DFT results

crystal & symmetry & theory & result \\
\hline
PaNiAs & P-6m2 & r2SCAN meta-GGA & energy of formation -0.92 eV per atom \\
GePoO4 & I41/amd & r2SCAN meta-GGA & nearest neighbours (Ge–O) 1.75 Å; nearest neighbours (Po–O) 2.28 Å \\